First-principles data

cubic Au (Im-3m, No. 229) / revPBE / density of states within about 0.2 eV of the Fermi level: 0.287 states/eV per atom / mean Fermi velocity: 14.04 10⁵ m/s
PdS (P42/mmc) / r2SCAN meta-GGA / lattice constant a: 3.497 Å / lattice constant c: 6.163 Å / density: 6.103 g/cm³ / mean distance to the nearest neighbour: 2.330 Å / mean distance from Pd to its 4 nearest neighbours: 2.330 Å; vs expt.: PdS (B34, P42/m): density 6.6 g/cm³
BaSrTi2O6 (Amm2), N substituting for O (site 4 of 4), 8.33% N / DFT (PBE) / net spin moment of the cell: 1 μB / largest spin moment on one atom: 0.244 μB
w-BN(11-20) slab (P63mc, No. 186), 12.8 Å thick film / PET-OMAD-S (machine-learned potential) / surface energy: 2.49 J/m2